Simulation summary

- Mg4S2TeSe (space group R3m), superlattice, 1/1 stacking: PBEsol+D3 (remark: doubtful: it includes the strain energy of another functional's geometry) ΔEf -1.22 eV per atom
- TaNbCN (space group Pm): revPBE (remark: doubtful: it includes the strain energy of another functional's geometry) ΔEf -0.63 eV per atom
- WO3 (space group R-3c): r²SCAN (remark: doubtful: it includes the strain energy of another functional's geometry) ΔEf -2.27 eV per atom [lab value: WO3 (yellow, P21/c): formation enthalpy = -200.8 kcal/mol (298 K)]
- VGeO4 (space group Cmmm), superlattice, 1/1 stacking: r²SCAN (remark: doubtful: it includes the strain energy of another functional's geometry) ΔEf -2.22 eV per atom
- TaNb3As2P2 (space group Pmm2): PBE (remark: doubtful: it includes the strain energy of another functional's geometry) ΔEf -0.79 eV per atom
- TaTiNb2C2 (space group P3m1), superlattice, 1/1 stacking: vdW-DF-cx (remark: doubtful: it includes the strain energy of another functional's geometry) ΔEf -0.63 eV per atom
- CoNiGeSi (space group Pm): r²SCAN (remark: doubtful: it includes the strain energy of another functional's geometry) ΔEf -0.32 eV per atom
- CoNiSSe (space group P-6m2), superlattice, 2/2 stacking: PBE ΔEf -0.21 eV per atom
- Sn2GeSiO8 (space group I-4): r²SCAN (remark: doubtful: it includes the strain energy of another functional's geometry) ΔEf -2.04 eV per atom
- NiCuAl (space group P3m1): PW91 ΔEf -0.15 eV per atom
- In3NAs2 (space group Imm2): SevenNet-l3i5 (machine-learned potential) ΔEf -0.02 eV per atom
- PtNiSiGe (space group Pm), superlattice, 1/1 stacking: PBE (remark: doubtful: it includes the strain energy of another functional's geometry) ΔEf -0.40 eV per atom
- HgZnSiS4 (space group I-4): PET-OMAD-S (machine-learned potential) ΔEf -0.57 eV per atom
- In2PBr (space group Pmn21): PBEsol ΔEf -0.26 eV per atom
- Zr3O (space group P6322): revTPSS (remark: doubtful: it includes the strain energy of another functional's geometry) ΔEf -1.46 eV per atom
- CoNiTe4 (space group P-3m1), superlattice, 2/2 stacking: AM05 ΔEf -0.11 eV per atom
- SnSb2Se2Te2, nanosheet: PET-MAD-S 1.6+D3(BJ) (machine-learned potential) ΔEf -0.19 eV per atom
- ScTaRuFe (space group P4mm): r²SCAN (remark: doubtful: it includes the strain energy of another functional's geometry) ΔEf -0.33 eV per atom
- Ni2InSb (space group Pmn21): LDA (remark: doubtful: it relaxed to a cell whose proportions differ from the given one's by over 8%) ΔEf -0.21 eV per atom
- SbAsFeGaO6 (space group R3), 1 + 1 superlattice: r²SCAN (remark: not the ground state; doubtful: it includes the strain energy of another functional's geometry) ΔEf -1.54 eV per atom
- A15 V3Si (space group Pm-3n): LDA (remark: doubtful: it includes the strain energy of another functional's geometry) ΔEf -0.52 eV per atom [lab value: formation enthalpy = -154.9 kJ/mol (cubic)]
- Au2AlPbO4 (space group P-3m1), superlattice, 1/1 stacking: SevenNet-0 (machine-learned potential) ΔEf -1.11 eV per atom
- InS, nanosheet: rVV10 ΔEf -0.55 eV per atom
- Ru2Co2Zn2SiGe (space group P-4m2), superlattice, 2/2 stacking: PBEsol ΔEf -0.28 eV per atom
- ordered Zr0.5Ti0.5Si (space group Pmn21): PBEsol ΔEf -0.92 eV per atom
- ordered Sn0.25Ge0.75 (space group Pmn21): PBEsol ΔEf 0.04 eV per atom
- Sr2ZnMoO6 (space group Fm-3m): LDA ΔEf -2.72 eV per atom
- HfVO4 (space group P-421m), 2 + 2 superlattice: PBE (remark: doubtful: it includes the strain energy of another functional's geometry) ΔEf -2.92 eV per atom
- Ta2Mo2CN (space group P2/m): revPBE (remark: doubtful: it includes the strain energy of another functional's geometry) ΔEf -0.42 eV per atom
- Pd2CoNiGe2Si2 (space group Pm), superlattice, 1/1 stacking: MACE-MPA-0 (machine-learned potential) ΔEf -0.38 eV per atom
- TaAlAg2 (space group Pccm), superlattice, 2/2 stacking: PBEsol ΔEf 0.07 eV per atom
- Sc2TaNbRu2Fe2 (space group P4mm), superlattice, 1/1 stacking: LDA (remark: doubtful: it includes the strain energy of another functional's geometry) ΔEf -0.41 eV per atom